{"formula": "Nb₃AsTe₃", "sg": "P6₃/m, hexagonal", "case": "r2SCAN-optimized geometry", "xc": "r²SCAN + Boltzmann transport with a constant mean free path", "remark": "not checked against measurements", "transverse orbital magnetoresistance ratio averaged over three axes for field times mean free path of 100 T nm [%]": 3.8, "transverse orbital magnetoresistance ratio averaged over three axes for field times mean free path of 1000 T nm [%]": 100, "longitudinal orbital MR ratio [ρ(B) − ρ(0)]/ρ(0) at Bℓ = 100 T nm, three-axis mean [%]": 1.7, "longitudinal orbital MR ratio [ρ(B) − ρ(0)]/ρ(0) at Bℓ = 1000 T nm, three-axis mean [%]": 34}